Computed values

Task: estimate the r²SCAN+rVV10 result for RaIF in P4/nmm.
Answer: rate of change of the band gap with pressure -79.2 meV/GPa, theoretical volume deformation potential of the band gap aV 2.72 eV, theoretical derivative of the smallest direct gap with respect to ln V 2.72 eV and bulk modulus B 34.4 GPa

Task: estimate the r²SCAN result for FeSeS in P2₁3.
Answer: rate of change of the band gap with pressure -15.0 meV/GPa, theoretical volume deformation potential of the band gap aV 2.07 eV, theoretical derivative of the smallest direct gap with respect to ln V 1.76 eV and bulk modulus B 138 GPa